Computed values

At the LAK on r²SCAN geometries level, an O atom (neighbours Ga at 1.85 Å (which has 5 O), In at 2.13 Å (5 O), In at 2.20 Å (5 O), In at 2.21 Å (6 O); 2.43 Å from the defect) at interstitial H (charge -1; as H on metal; nearest metals In at 2.0 Å, In at 2.0 Å, In at 2.5 Å, In at 3.0 Å and Zn at 3.1 Å) in In-Ga-Zn oxide (amorphous, 10:1:1 metal atomic ratio) (remark: such values missed their lab check; a learned potential made the glass; usually not the lowest form at this charge) shows an electric quadrupole coupling constant C_Q of the O-17 nucleus of -2.12 MHz and an EFG asymmetry parameter η of 0.54.